Simulation summary

Compound & Space group & System & Theory & Remark & Result \\
\hline
SrPd₂SiP & I4mm, no. 107 & - & HSE & - & calculated Eg 0.0 eV \\
ordered Sn₀.₆Ge₀.₄S₂ & P-3m1, no. 164 & - & vdW-DF3-opt1 & - & V/N 21 A^3/atom \\
Mn₂CoIn & F-43m, no. 216 & -1.5% (111) biaxial strain & HSE & not the ground state; doubtful & lowest Γ-point phonon frequency excluding acoustic modes (imaginary reported as negative) 131.0 cm^-1 \\
BaSr2CaS4 & Cmmm & - & HSE & - & energy of mixing ΔE_mix (reference states: Sr₃CaS₄ and Ba₃CaS₄, both in space group Cmmm) -1.719 meV/atom \\